compound & space group & system & method & remark & result \\
\hline
YAl$_3$N$_4$ & Cm, no. 8 & Ga$_\text{Y}$ defect, atomically ordered alloy & r²SCAN with HSE06 band edges + a polaron self-interaction correction & a charge may not be stable; the host's gap may be too narrow & transition level above valence band (+1/0) 0.50 eV; transition level below conduction band (+1/0) 3.21 eV \\
pristine Co(0001) & - & Cl atom (bonded to Mo) of intact adsorbed MoO2Cl2, coverage = 1.19/nm2 & r²SCAN ΔSCF on r²SCAN+rVV10 geometries & not checked against measurements; partly dissociated, with a bond stretched by over 18%; at best metastable, as a reacted form is lower & core-level Cl 2p3/2 binding-energy shift (relative to Cl bonded to Mo in gaseous MoO2Cl2, after adding the adsorbate-free surface's work function) -3.63 eV; initial-state part of the Cl 2p3/2 shift (relative to Cl bonded to Mo in gaseous MoO2Cl2, after adding the adsorbate-free surface's work function) -1.13 eV; final-state (screening) part of the Cl 2p3/2 shift (relative to Cl bonded to Mo in gaseous MoO2Cl2, after adding the adsorbate-free surface's work function) -2.50 eV \\
YPd$_2$Si$_2$ & I4/mmm, no. 139 & J ⟂ [1-11] within the (110) surface plane, single crystal, Fuchs-Sondheimer-type diffuse surfaces with p = 0 & r²SCAN + a Boltzmann size-effect model & not checked against measurements; its bulk resistivity comes from a calculation that missed its lab check & square-wire resistivity at 295 K (5 nm wide) 45.1 μΩ cm; square-wire resistivity at 295 K (10 nm wide) 31.1 μΩ cm; square-wire resistivity at 295 K (20 nm wide) 24.0 μΩ cm \\
In-Ga-Zn oxide (amorphous, 2:1:2 metal atomic ratio) & - & In atom (neighbours O at 2.14, 2.16, 2.16, 2.23 and 2.27 Å; H at 1.92 Å; nearest metal Zn at 3.08 Å; 1.92 Å from the defect) at an O vacancy holding one H (charge -1; as H on metal; the missing O was bonded to 2 In and 2 Zn; nearest metals Zn at 2.0 Å, In at 2.1 Å, In at 2.3 Å, Zn at 2.4 Å and Ga at 2.7 Å) & r²SCAN ΔSCF & not checked against measurements; a learned potential made the glass; it may ionize in a larger cell; metals trap two of the electrons, and in HSE06 such forms are almost never as stable as charge +1; without the cell's charged background, about 0.2 eV higher per unit of positive charge & core-level In 3d binding-energy shift (relative to its element's mean in the defect-free film) 0.19 eV \\
zinc blende AlN with Ge on 6.25% of the cation sites and compensating vacancies on 2.08% of the cation sites & - & stress-free, one quasi-random Al44Ge3N48 cell & r²SCAN & not checked against measurements & lattice constant a 4.377 Å \\
bare Ru(0001) surface & - & reaction [C5H5N]* + Ru(PhEt)(Et-chd) → [C5H5N]Ru(PhEt)* + Et-chd (Ru(PhEt)(Et-chd) = (1-ethyl-1,4-cyclohexadiene)(ethylbenzene)ruthenium) at a full inhibitor layer of pyridine (bound by pyridine → pyridine*; 2.5 per nm²), 1.57 nm² surface unit cell & optB88-vdW//r²SCAN+rVV10 & not checked against measurements; from a constrained structure, not a true saddle & transition-state energy (relative to the separated reactants) 0.96 eV; activation barrier (from the adsorbed state) 2.17 eV \\
bare C54-TiSi2(001) & - & Cl atom (bonded to Si, and to Ti of the surface; Cl-Si 2.45 Å, Cl-surface Ti 2.42 Å; one of 2 alike) of intact adsorbed Si2Cl6, coverage 0.64 per nm² & r²SCAN on r²SCAN+rVV10 geometries & the thin slab distorts; the surface is metastable, as it has a lower form; partly dissociated, with a bond stretched by over 18%; at best metastable, as a reacted form is lower; a bond of the surface opens & Bader charge of Cl (ground state) -0.68 e; Bader charge of Cl (with the core hole, counting its charge) -0.07 e; adsorbate's gain of Bader electrons with the core hole (which overstates the charge transfer) 0.59; range of the initial-state Cl 2p3/2 shifts over the like atoms (highest less lowest) 0.10 eV \\
ZnF$_2$ adsorbed on the Rh(111) surface & - & - & detailed balance with unit sticking on rev-vdW-DF2 & this method missed its lab check on binding energies; some starts fell apart, so it may be short-lived & log10 of the desorption rate constant in s⁻¹ (200 °C) 1.3; log10 of the desorption rate constant in s⁻¹ (300 °C) 3.6; log10 of the desorption rate constant in s⁻¹ (400 °C) 5.1 \\